compound & symmetry & system & method & remark & result & experiment \\
\hline
willemite-II Si3N4 & - & Se atom occupying a N lattice site (Se_{N}), sublattice concentration 1/16 & DFT (PBEsol) & doubtful & total spin moment m_s of the cell 0.124 μ_B; max. atomic spin moment m_s 0.005 μ_B & - \\
trigonal SnInPd(11-20) surface & P3m1 & t_film = 5.1 Å & DFT (PBE) & - & surface energy per unit area 0.62 J/m^2 & - \\
zinc-blende AlP & F-43m & (110) surface, 7.7 Å film & HSE06@PBE & - & CBM depth below vacuum 4.13 eV & - \\
monoclinic ordered BiI0.5Br0.5 & C2/m & - & DFT (r2SCAN) & doubtful: it includes the strain energy of another functional's geometry & ΔE_mix vs. C2/m BiI and C2/m BiBr 1.778 meV/atom & - \\
rhombohedral Al2NP(11-20) surface & R-3m & t_film = 6.3 Å & DFT (PBEsol) & - & work function φ 4.44 eV & - \\
monoclinic Al2Ge2O7(001) surface & C2/c & t_film = 9.1 Å & PBE0@PBE & - & ionisation energy 9.75 eV & - \\
trigonal TiVNb2N4 & P-3m1 & - & DFT (PBE) & - & DOS near E_F (about ±0.4 eV) 0.538 states/eV per atom & - \\
Mg2ZnO3 & Immm & (001) surface, 9.1 Å film & DFT (PBE) & - & surface energy per unit area 1.98 J/m^2 & - \\
rhombohedral TaLaMg2O6 & R-3 & Ba atom occupying a La lattice site (Ba_{La}), sublattice concentration 1/4 & DFT-LDA & - & total spin moment m_s of the cell 1 μ_B; max. atomic spin moment m_s 0.081 μ_B & - \\
monoclinic CoFeSi2 & P21 & - & DFT (PBEsol) & - & unit-cell parameter a 4.418 Å; cell length b 4.418 Å; c-axis lattice parameter 4.422 Å; crystallographic density D_x 6.578 g/cm3; mean distance to the closest neighbouring atom 2.283 Å; ∠(a, c) of the conventional cell 90.27 ° & - \\
trigonal Al2Mg(0001) surface & P-3m1 & t_film = 14.3 Å & DFT (PBEsol) & - & surface energy per unit area 1.06 J/m^2 & - \\
orthorhombic Sn2Cs2Cl3Br3 & Amm2 & - & PW91 & - & enthalpy of formation -1.67 eV per atom & - \\
monoclinic HfGeO4(001) surface & P2/c & t_film = 9.9 Å & HSEsol & - & CBM depth below vacuum 2.66 eV & - \\
zinc-blende Sn0.5Ge0.5 & - & - & DFT-LDA & - & DOS near E_F (about ±0.4 eV) 0.063 states/eV per atom & - \\
GeSn2N4 & Pm & - & DFT (PBE) & - & enthalpy of formation 0.27 eV per atom & - \\
alpha-PbO & - & isolated sheet, 3-layer-thick film & rev-vdW-DF2 & - & m_e* 0.40 m_e & - \\
monoclinic Hg6SeTe5(010) surface & Cm & t_film = 20.5 Å & PBE+D3 & doubtful: it includes the strain energy of another functional's geometry & surface energy per unit area 0.26 J/m^2 & - \\
monoclinic SnSi2Ge3 & Cm & C atom occupying a Ge lattice site (C_{Ge}) (next to 2 Si and 2 Sn), (001)-oriented, in-plane biaxial strain of +2.4%, 1 of 15 sites doped & DFT-LDA & - & calculated HOMO-LUMO energy gap ΔE_HL 0.000 eV & - \\
WMoGeSi3 & Cm & Ga substituting for Ge, 25% Ga & DFT (r2SCAN) & - & DOS near E_F (about ±0.4 eV) 0.207 states/eV per atom & - \\
orthorhombic SnTiS4(110) surface & Imma & t_film = 5.1 Å & DFT-LDA & - & calculated band gap 0.67 eV & - \\
trigonal ZrHf2Se6 & P-31m & isolated sheet, 2-layer-thick film & DFT-LDA & - & CBM depth below vacuum 5.39 eV & - \\
monoclinic PtSn2ZrSe8 & P2/m & - & PET-MAD-S 1.6+D3(BJ) (machine-learned potential) & - & Voigt–Reuss–Hill shear modulus 17.16 GPa; Hill-averaged Young's modulus 44.04 GPa; Poisson's ratio (Voigt–Reuss–Hill average) 0.283 & - \\
tetragonal SnNiTl2Te4(100) surface & I-42m & t_film = 12.5 Å & DFT (PBEsol) & - & mean distance to the closest neighbouring atom 2.735 Å; geometric slab thickness excluding atomic radii 11.21 Å; minimum nearest-neighbour distance 2.499 Å & - \\
rhombohedral GeSb2Se2Te2 & R3m & - & DFT (r2SCAN) & - & calculated smallest direct gap 0.451 eV & - \\
ordered Zr0.75Hf0.25Se2 & - & Cl atom occupying a Se lattice site (Cl_{Se}) (site 2 of 6) in a sheet, sublattice concentration 1/24 & DFT (r2SCAN) & doubtful & substitutional energy 0.05 eV & - \\
Hf2MoWO10 & Pm & - & DFT (PBEsol) & doubtful & directional harmonic mean hole mass ⟨1/m_h*⟩⁻¹ 2.538 m_e & - \\
triclinic Al3GaIn2P2N4 & P1 & - & SevenNet-0 (machine-learned potential) & - & Voigt–Reuss–Hill shear modulus 38.51 GPa; Hill-averaged Young's modulus 102.3 GPa; frequency of the highest optical mode at Γ in the computed cell 555.8 cm^-1; ΔE_mix vs. P31m In2GaAl3N6 and P31m In2GaAl3P6 173.6 meV/atom; Poisson's ratio (Voigt–Reuss–Hill average) 0.329; empirical Vickers hardness estimate 5.814 GPa & - \\
rock-salt ZnO(001) surface & Fm-3m & t_film = 10.7 Å & WC & - & CBM depth below vacuum 4.40 eV & ZnO (P63mc): electron affinity = 4.3 eV (n-type) \\
tetragonal LaSi2TaO8(100) surface & I-4m2 & t_film = 6.9 Å & HSE06@PBE & - & calculated band gap 5.09 eV & - \\
orthorhombic CrZr4N5(010) surface & Immm & t_film = 6.8 Å & hybrid DFT (HSE06) & doubtful: this k-mesh is coarse for a metal & work function φ 2.63 eV & - \\
hexagonal CdS & P63mc & Se atom occupying a S lattice site (Se_{S}) (site 2 of 4), sublattice concentration 1/24 & HSE06@PBE & - & calculated max. energy gap near E_F 1.861 eV; calculated HOMO-LUMO energy gap ΔE_HL 1.861 eV & undoped CdS (phase not stated): band gap = 2.4 eV (bulk macrocrystals) \\
rhombohedral SnC & R3m & B atom occupying a C lattice site (B_{C}) (site 2 of 5), dopant: B, 5% & DFT (PBE) & doubtful & total spin moment m_s of the cell 0.481 μ_B; max. atomic spin moment m_s 0.082 μ_B & - \\